DFT results

| Compound | Space group | Case | Theory | Remark | Result |
|---|---|---|---|---|---|
| zinc-blende GaAs | F-43m | B on Ga's site next to Cu on Ga's site, charge -1, Cs symmetry, local vibrational mode: the 2nd highest of 3 | DFT-r2SCAN | a nearby empty level may soften the modes too much | isotope shift of the harmonic wavenumber (¹⁰B in place of ¹¹B at the defect's B) 21.9 cm-1 |
| HfO2 | Pca21 | C on O's site next to N on O's site, charge -1, at a 4-fold site of O, C1 symmetry, local vibrational mode: the only one, mainly a stretch of Hf-C | DFT-r2SCAN | its lab check passed, but had no case like this; may lie within the host's longitudinal optical band | isotope shift of the harmonic wavenumber (¹⁵N in place of ¹⁴N at the defect's N) -4.1 cm-1; isotope shift of the harmonic wavenumber (¹⁸O in place of ¹⁶O at a nearby O) -3.2 cm-1 |
| wurtzite gallium nitride | - | nearest-neighbor V_Ga–Al_Ga pair, charge -1, C1 symmetry, local vibrational mode: the 3rd highest of 5, in a phonon gap | DFT-r2SCAN | its lab check passed, but had no case like this | isotope shift of the harmonic wavenumber (¹⁵N in place of ¹⁴N at a nearby N) -2.7 cm-1 |
| monoclinic ZrO2 | P21/c | C on O's site next to Y on Zr's site, charge +3, at a 3-fold site of O, C1 symmetry, local vibrational mode: the 3rd highest of 3 | DFT-r2SCAN | its lab check passed, but had no case like this | isotope shift of the harmonic wavenumber (¹³C in place of ¹²C at the defect's C) -4.7 cm-1 |